First-principles data

- amorphous Si₃N₄ with surface densities of 4.3 NH₂ and 4.3 NH per nm², reaction N-H* + MoCp2H2 → N-MoH2(C5H5)* + CpH (MoCp2H2 = bis(cyclopentadienyl)dihydridomolybdenum) at a full inhibitor layer of acetylacetone (enol) (bound by Hacac + NH2* → C5H7O2* + NH3; 3.4 per nm²), 1.16 nm² cell, gas at 10 Pa: transition-state theory on HSE06-D3(BJ)//r2SCAN+rVV10 (remark: not checked against measurements; a structure isn't fully relaxed; from a constrained structure, not a true saddle; its edge-sharing tetrahedra may be unusually reactive; one patch of a glass that a learned potential made; the final products' energy is unknown; the slab has a lower form; with estimated vibrations) log10 of the net turnover frequency in s⁻¹ at 150 °C, neglecting competing reactions -88.7, log10 of the net turnover frequency in s⁻¹ at 250 °C, neglecting competing reactions -72.1, log10 of the net turnover frequency in s⁻¹ at 350 °C, neglecting competing reactions -60.7